With r2SCAN, we obtain for an H atom (neighbours Ga at 1.52 Å (which has 3 O); nearest O at 2.46 and 2.69 Å) at an O vacancy holding two H (charge 0; as two H on metals; the missing O was bonded to 2 In and 1 Ga; nearest metals Ga at 1.8 Å, In at 2.3 Å, Zn at 2.8 Å, In at 2.9 Å and Zn at 3.5 Å) in a-InGaZnO₄ model prepared by cooling at 270 K/ps (remark: such values missed their lab check, which had only other elements; a learned potential made the glass; includes a lasting rearrangement of the glass) a C_Q(²H) of 0.086 MHz and a η (EFG) of 0.06.